Task: estimate the r²SCAN result for L12 Pt₃Zn (+3% [001] uniaxial strain).
Answer: density of states within about 0.2 eV of the Fermi energy 0.904 states/eV per atom, strain energy E_s 5.582 meV per atom and σ (uniaxial, tension positive) 4.277 GPa

Task: estimate the SCAN result for LuCo2GeSi (space group I4mm).
Answer: density of states within about 0.2 eV of the Fermi energy 0.414 states/eV per atom

Task: estimate the PBEsol+SOC result for Al₂NiRu (space group #123) (biaxially strained by +1.6% in the (001) plane).
Answer: density of states within about 0.2 eV of the Fermi energy 0.350 states/eV per atom and mean Fermi velocity ⟨v_F⟩ 5.236 10⁵ m/s

Task: estimate the optB88-vdW result for AuBiH₄ (space group #65).
Answer: density of states within about 0.2 eV of the Fermi energy 0.223 states/eV per atom

Q: What does GGA-PBEsol give for Ni₃PtSi₄ (space group #6)?
A: The density of states within about 0.2 eV of the Fermi energy is 0.300 states/eV per atom.

Q: What does GGA-PBEsol give for Ti3IrSi4 (space group Pm) (-0.75% uniaxial strain along [100])?
A: The density of states within about 0.2 eV of the Fermi energy is 0.585 states/eV per atom.

Q: What does GGA-PBEsol give for SbO2 (space group P42/mnm)?
A: The density of states within about 0.2 eV of the Fermi energy is 0.313 states/eV per atom.

Q: What does LDA give for Al₂NiPt (space group #123) (shear strain of +3.38% between the [010] and [001] directions)?
A: The density of states within about 0.2 eV of the Fermi energy is 0.379 states/eV per atom and the mean Fermi velocity ⟨v_F⟩ is 7.623 10⁵ m/s.

Q: What does rSCAN give for NbO₂ (space group #141) (6 GPa)?
A: The density of states within about 0.2 eV of the Fermi energy is 0.221 states/eV per atom.

Task: estimate the LDA result for MoO₅W (space group #107).
Answer: density of states within about 0.2 eV of the Fermi energy 0.410 states/eV per atom

Task: estimate the WC result for Al₆TiW (space group #123) (biaxially strained by -0.8% in the (001) plane).
Answer: density of states within about 0.2 eV of the Fermi energy 0.338 states/eV per atom

Q: What does BLYP give for Pb2SnNbO6 (space group P4/mmm)?
A: The density of states within about 0.2 eV of the Fermi energy is 0.390 states/eV per atom.

Task: estimate the RPBE result for a sheet of Br₂Fe.
Answer: density of states within about 0.2 eV of the Fermi energy 1.064 states/eV per atom, near-E_F spin polarization -100 % and maximum local spin moment 3.423 Bohr magnetons

Q: What does LDA give for BGaNSb (space group #187)?
A: The density of states within about 0.2 eV of the Fermi energy is 0.061 states/eV per atom.

Task: estimate the SCAN result for TiCu (space group R-3m).
Answer: density of states within about 0.2 eV of the Fermi energy 1.197 states/eV per atom and mean Fermi velocity ⟨v_F⟩ 3.404 10⁵ m/s

Q: What does GGA-PBE give for Co₂EuSi₂ (space group #139) (biaxially strained by -2% in the (001) plane) (remark: doubtful)?
A: The density of states within about 0.2 eV of the Fermi energy is 0.936 states/eV per atom and the near-E_F spin polarization is 50.85 %.

Task: estimate the LDA result for Se₄TaW (space group #187) ((0001) plane strained biaxially by +4.5%, remaining dimensions unchanged).
Answer: density of states within about 0.2 eV of the Fermi energy 0.464 states/eV per atom

Task: estimate the SCAN result for NbTi₉ (space group #187) (20 GPa).
Answer: density of states within about 0.2 eV of the Fermi energy 0.982 states/eV per atom

Q: What does GGA-PBE give for GaPt₇ (space group #225)?
A: The density of states within about 0.2 eV of the Fermi energy is 1.133 states/eV per atom.

Task: estimate the SCC-DFTB (tight binding) result for hcp Ag (biaxially strained by -1.5% in the (0001) plane).
Answer: density of states within about 0.2 eV of the Fermi energy 0.341 states/eV per atom, mean Fermi velocity ⟨v_F⟩ 11.60 10⁵ m/s, strain energy E_s 3.766 meV per atom and mean biaxial stress (tension positive) -2.240 GPa

Task: estimate the GGA-PBEsol result for AlIn (space group #166).
Answer: density of states within about 0.2 eV of the Fermi energy 0.444 states/eV per atom and mean Fermi velocity ⟨v_F⟩ 13.51 10⁵ m/s

Q: What does GGA-PBEsol give for ClMn₂P (space group #156) (non-spin-polarized)?
A: The density of states within about 0.2 eV of the Fermi energy is 0.953 states/eV per atom, the mean Fermi velocity ⟨v_F⟩ is 1.889 10⁵ m/s and the energy difference ΔE with respect to the ferromagnetically initialised state is 103.5 meV per Mn atom.

Task: estimate the r²SCAN result for LiCd (space group Pm-3m) (at 1 GPa).
Answer: density of states within about 0.2 eV of the Fermi energy 0.295 states/eV per atom, mean Fermi velocity ⟨v_F⟩ 12.04 10⁵ m/s, isotropic shear modulus μ (Hill approximation) 20.89 GPa, Young's modulus (Voigt–Reuss–Hill average) 52.89 GPa, C11 47.52 GPa and C12 32.78 GPa

Task: estimate the GGA-PBEsol result for Co₂RuTa (space group #123).
Answer: density of states within about 0.2 eV of the Fermi energy 1.070 states/eV per atom and mean Fermi velocity ⟨v_F⟩ 3.133 10⁵ m/s

Task: estimate the LAK result for Co₇Ru (space group #35).
Answer: density of states within about 0.2 eV of the Fermi energy 0.685 states/eV per atom, near-E_F spin polarization -64.20 % and maximum local spin moment 1.915 Bohr magnetons

Task: estimate the GGA-PBE result for Fe3Pd5 (space group Pmm2).
Answer: density of states within about 0.2 eV of the Fermi energy 0.801 states/eV per atom, near-E_F spin polarization -63.28 % and maximum local spin moment 3.018 Bohr magnetons

Q: What does GGA-PBEsol give for Nb5Al2C3 (space group R-3m) (+0.75% biaxial strain in the (0001) plane)?
A: The density of states within about 0.2 eV of the Fermi energy is 0.320 states/eV per atom and the mean biaxial stress (tension positive) is 2.824 GPa.

Q: What does SCAN give for Co₃Si₂SnTi₃ (space group #189) (lattice parameters set to Ti₃Co₃GeSi₂ values)?
A: The density of states within about 0.2 eV of the Fermi energy is 0.696 states/eV per atom.

Q: What does LDA give for MnNa₂SnTe₄ (space group #8)?
A: The density of states within about 0.2 eV of the Fermi energy is 0.425 states/eV per atom, the near-E_F spin polarization is 37.57 % and the maximum local spin moment is 3.514 Bohr magnetons.

Q: What does RPBE give for a sheet of SnMoSe4 (+2.4% uniaxial strain in its plane, at right angles to a shortest lattice vector, other dimensions held)?
A: The density of states within about 0.2 eV of the Fermi energy is 0.343 states/eV per atom.

Q: What does rSCAN give for Mn (space group #225) (remark: doubtful)?
A: The density of states within about 0.2 eV of the Fermi energy is 1.390 states/eV per atom and the mean Fermi velocity ⟨v_F⟩ is 4.117 10⁵ m/s.

Task: estimate the rev-vdW-DF2 result for C₄GePb₅ (space group #160).
Answer: density of states within about 0.2 eV of the Fermi energy 0.349 states/eV per atom